Simulation summary

PET-OMat-S (machine-learned potential) gives the (010) surface plane of orthorhombic GaIn<sub>2</sub>Sb<sub>3</sub> (Imm2) (20.3 Å slab) a surface energy σ of 0.36 J m-2. MEAM (force field) gives the (0001) surface of Fe2Al (P-3m1) (10.2 Å film) a surface energy σ of 1.89 J m-2. DFT-r2SCAN predicts that the (11-20) surface plane of rhombohedral Ag<sub>3</sub>Mg<sub>4</sub>Ge (R-3m) (11.6 Å slab) has a surface energy σ of 0.80 J m-2. DFT-PBEsol gives the (100) surface plane of tetragonal Ni<sub>2</sub>YSb<sub>2</sub> (P4/nmm) (6.5 Å slab) a surface energy σ of 0.97 J m-2. DFT-HSE06 predicts that the (110) surface plane of orthorhombic YSO (Cmce) (5.1 Å slab) has a surface energy σ of 1.05 J m-2. DFT-r2SCAN predicts that the (010) surface of Zr2CoNi (P21/m) (4.0 Å film) has a surface energy σ of 2.02 J m-2. DFT (LDA) predicts that the (11-20) surface plane of trigonal Sc<sub>3</sub>Sb<sub>2</sub>S (P-3m1) (3.9 Å slab) (remark: doubtful: it includes the strain energy of another functional's geometry) has a surface energy σ of 1.09 J m-2. DFT-r2SCAN gives the (001) surface plane of monoclinic BiTeS (C2/m) (11.3 Å slab) (remark: doubtful: it includes the strain energy of another functional's geometry) a surface energy σ of 0.18 J m-2. DFT-HSE06 gives the (110) surface plane of monoclinic GaAgOS (P2<sub>1</sub>/c) (9.2 Å slab) a surface energy σ of 0.25 J m-2. DFT-r2SCAN gives the (010) surface of K2Li2ThS4 (C2/m) (6.2 Å film) a surface energy σ of 0.76 J m-2. DFT-PBEsol gives the (001) surface plane of orthorhombic Pd<sub>2</sub>MgAs (Pnma) (11.2 Å slab) a surface energy σ of 1.09 J m-2. DFT-PBEsol predicts that the (010) surface of Cd3Hg2STe4 (P1) (6.7 Å film) has a surface energy σ of 0.26 J m-2. MACE-MPA-0 (machine-learned potential) predicts that the (110) surface plane of tetragonal RhSbO<sub>4</sub> (I4<sub>1</sub>md) (11.6 Å slab) has a surface energy σ of 1.00 J m-2. MACE-MPA-0 (machine-learned potential) predicts that the (100) surface of LaMnSi (P4/nmm) (8.0 Å film) has a surface energy σ of 0.84 J m-2. PET-OMat-S (machine-learned potential) gives the (101) surface plane of tetragonal Ni<sub>5</sub>Fe (P4/mmm) (11.9 Å slab) a surface energy σ of 2.37 J m-2. DFT-PBEsol gives the (110) surface of MgRuNiGa (F-43m) (4.2 Å film) a surface energy σ of 1.54 J m-2. PET-OMAD-S (machine-learned potential) gives the (100) surface of Ti4Nb2CN5 (C2/m) (9.1 Å film) a surface energy σ of 2.60 J m-2. DFT-PBEsol predicts that the (110) surface of Fe5Co2Pt2Ni (P4mm) (7.6 Å film) has a surface energy σ of 2.59 J m-2. DFT-r2SCAN predicts that the (11-20) surface plane of rhombohedral TaTlF<sub>6</sub> (R-3m) (7.8 Å slab) (remark: doubtful: it includes the strain energy of another functional's geometry) has a surface energy σ of 0.09 J m-2. DFT-r2SCAN predicts that the (11-20) surface of LaAuAs (P3m1) (11.0 Å film) (remark: doubtful: it includes the strain energy of another functional's geometry) has a surface energy σ of 0.76 J m-2. DFT-PBEsol gives the (100) surface plane of tetragonal Cu<sub>8</sub>Sb (I4/mmm) (7.8 Å slab) a surface energy σ of 1.50 J m-2. MS-B86bl gives the (110) surface plane of cubic GaInAgLa (F-43m) (10.0 Å slab) (remark: doubtful: it includes the strain energy of another functional's geometry) a surface energy σ of 0.69 J m-2. DFT-PBEsol gives the (010) surface plane of monoclinic GaZnFe<sub>4</sub> (C2/m) (4.0 Å slab) a surface energy σ of 2.27 J m-2. r²SCAN+SOC gives the (010) surface plane of orthorhombic SnLa<sub>3</sub>Sb<sub>2</sub> (Immm) (9.7 Å slab) a surface energy σ of 0.57 J m-2. SCAN+rVV10 predicts that the (110) surface plane of orthorhombic GaInSb<sub>2</sub> (Pmc2<sub>1</sub>) (3.9 Å slab) (remark: doubtful: it includes the strain energy of another functional's geometry) has a surface energy σ of 0.47 J m-2. DFT-PBEsol predicts that the (010) surface plane of monoclinic BiSn<sub>2</sub>SbSe<sub>5</sub> (Cm) (11.7 Å slab) has a surface energy σ of 0.20 J m-2. DFT-HSE06 gives the (010) surface plane of orthorhombic CoTiP (Pnma) (7.0 Å slab) (remark: doubtful: it includes the strain energy of another functional's geometry) a surface energy σ of 2.95 J m-2. r²SCAN+D3(BJ) predicts that the (001) surface plane of orthorhombic Sn<sub>2</sub>HfSiO<sub>8</sub> (Immm) (10.0 Å slab) has a surface energy σ of 1.43 J m-2. DFT-PBEsol predicts that the (100) surface of MgLa2Y (C2/m) (5.2 Å film) has a surface energy σ of 0.89 J m-2. DFT-PBEsol predicts that the (001) surface plane of cubic barium disilicide (P4<sub>3</sub>32) (11.7 Å slab) has a surface energy σ of 0.85 J m-2. PBEsol+D3 gives the (110) surface of BaZnP (C2/m) (11.7 Å film) (remark: doubtful: it includes the strain energy of another functional's geometry) a surface energy σ of 0.95 J m-2. DFT-r2SCAN predicts that the (110) surface plane of cubic BiCuCa (F-43m) (11.6 Å slab) (remark: doubtful: it includes the strain energy of another functional's geometry) has a surface energy σ of 0.80 J m-2.